saddle point for the gas-phase BBr3 + Al(CH3)2Cl → BBr2Cl + Al(CH3)2Br ligand-exchange reaction, step 2 of 2 on the singlet surface by ωB97X-D3(BJ) → Al–Br distance (bond formed in the reaction) 2.33 Å, bond order (Mayer) of the Al–Br bond formed on going from reactants to products 0.89
product complex of the gas-phase ligand exchange NbBr5 + Al(N(CH3)2)3 → Nb(N(CH3)2)Br4 + Al(N(CH3)2)2Br, multiplicity: singlet by ωB97X-D3(BJ) → Al–Br distance (bond formed in the reaction) 2.30 Å, bond order (Mayer) of the Al–Br bond formed on going from reactants to products 1.00
transition state of the gas-phase ligand exchange TaBr5 + Al(N(CH3)2)3 → Ta(N(CH3)2)Br4 + Al(N(CH3)2)2Br, step 2 of 2 on the singlet surface by ωB97X-D3(BJ) → Al–Br distance (bond formed in the reaction) 2.37 Å, bond order (Mayer) of the Al–Br bond formed on going from reactants to products 0.69
encounter complex for gas-phase conversion of ScH2Br and AlH3 into ScH3 and AlH2Br by ligand exchange, multiplicity: singlet by ωB97X-D3(BJ) → Al–Br distance (bond formed in the reaction) 4.62 Å, bond order (Mayer) of the Al–Br bond formed on going from reactants to products 0.00